| Compound | System | Method | Remark | Result |
|---|---|---|---|---|
| one O2 molecule on free-standing monolayer h-BN with a four-atom pore (one N and its three nearest neighbours) whose 6 edge atoms are each terminated by one H | - | rev-vdW-DF2 on r²SCAN+rVV10 geometries | r2SCAN+rVV10 missed its lab check on the few such cases measured | physisorption energy E_phys (negative if exothermic) -0.133 eV |
| 2×2 In adatom structure of clean InN(0001) | reaction AlCH3(g) → AlCH3* (adsorption of a growth species), 1.30 nm² cell | HSE06-D3(BJ)//r²SCAN+rVV10 | not checked against measurements; its electronic state is in doubt | reaction energy for adsorption (negative if exothermic) -3.02 eV |